compound  space group  system  functional  plasma energy of the free electrons [eV]  experiment
Mg2Tl  No. 141  -  r2SCAN, from the optical spectrum  6.65  -
HgCd  No. 191  -  r2SCAN+rVV10, from the optical spectrum  7.09  -
Y2BiTh2O6  No. 139  -  r2SCAN, from the optical spectrum  3.38  -
Mg3Pd3Sn2Ge  No. 44  -  r2SCAN, from the optical spectrum  6.63  -
Ni2GaAl2Si  No. 115  -  r2SCAN, from the optical spectrum  7.10  -
Pd6As  P4/mmm  -  r2SCAN, from the optical spectrum  4.76  -
Mg5Pd  No. 123  -  r2SCAN, from the optical spectrum  6.70  -
SrCdTl2  No. 123  wavelength: 532, thickness: 10  PBEsol, from the optical spectrum  6.90  -
MgPdIn  F-43m  -  r2SCAN, from the optical spectrum  7.68  -
Ni6Ga2C  No. 225  -  r2SCAN, from the optical spectrum  4.27  -
Li2TlBi2  I4mm  -  r2SCAN+rVV10, from the optical spectrum  6.61  -
PtZnGa  F-43m  -  r2SCAN, from the optical spectrum  8.25  -
MgBeN  R-3m  -  r2SCAN+rVV10, from the optical spectrum  2.52  -
LiCaCd  No. 62  wavelength: 350, thickness: 10  PBEsol, from the optical spectrum  4.33  -
SrBiAs  P21/m  -  r2SCAN, from the optical spectrum  3.56  -
Sc2Ir6C  No. 225  -  r2SCAN, from the optical spectrum  4.92  -
Li2Mg3Hg3  No. 193  -  r2SCAN, from the optical spectrum  5.74  -
Li4AgH3  P3m1  -  r2SCAN, from the optical spectrum  4.28  -
CaMgIn  No. 189  wavelength: 300, thickness: 10  PBEsol, from the optical spectrum  3.31  -
monoclinic MoO2  P21/c  wavelength: 633, thickness: 200  PBEsol, from the optical spectrum  2.61  -
Pd4PbAs3  No. 44  -  r2SCAN, from the optical spectrum  4.15  -
RuO2  No. 136  -  r2SCAN, from the optical spectrum  2.82  plasma energy = 5.22 eV (Drude term of Drude-Lorentz fit, bulk)
Nb6PdHg  Pm-3  wavelength: 633, thickness: 10  r2SCAN, from the optical spectrum  3.65  -
Sr2CuZnSi2  No. 187  wavelength: 633, thickness: 10  r2SCAN, from the optical spectrum  3.61  -
Sr6PdPt  Fm-3m  wavelength: 633, thickness: 10  PBE, from the optical spectrum  1.71  -
Ca3Ga8  No. 71  -  r2SCAN, from the optical spectrum  4.33  -
PtPbBi  F-43m  -  r2SCAN+rVV10, from the optical spectrum  6.73  -
CaMgC6P  No. 156  wavelength: 633, thickness: 10  r2SCAN, from the optical spectrum  4.25  -
Y2TiAl3  R-3m  -  r2SCAN, from the optical spectrum  1.59  -
CsSe  P63/m  -  r2SCAN, from the optical spectrum  2.12  -
ThSbTe  No. 129  wavelength: 633, thickness: 10  PBE, from the optical spectrum  4.09  -
LiGaAl  No. 63  wavelength: 286, thickness: 10  PBE, from the optical spectrum  7.23  -